Simulation summary

low-density amorphous InGaZnO₄ (4.75 g/cm³), O atom (bonded to 2 In and 1 Zn; 3.63 Å from the defect) at interstitial H (charge -1; as a hydroxyl; nearest metals In at 2.7 Å, In at 2.8 Å, In at 2.8 Å, Ga at 2.8 Å and Ga at 2.9 Å) by LAK on r2SCAN geometries (remark: such values missed their lab check; a learned potential made the glass; it may ionize in a larger cell; metals trap two of the electrons, and in HSE06 such forms are almost never as stable as charge +1; includes a lasting rearrangement of the glass) -> ¹⁷O QCC (C_Q) 4.83 MHz